* potassium scandium chloride (K3ScCl6) [R-3], Ti-on-Sc substitution (TiSc), 1/4 substitution: HSE06 lattice parameter along the a axis 7.720 Å, unit-cell parameter c 17.98 Å, mean dopant-site bond length (CN = 6) 2.443 Å, volume change per atom -0.791 %
* Ti-Cu-Al compound Ti2Cu3Al [P6_3/mmc]: r2SCAN theoretical bandgap 0.00 eV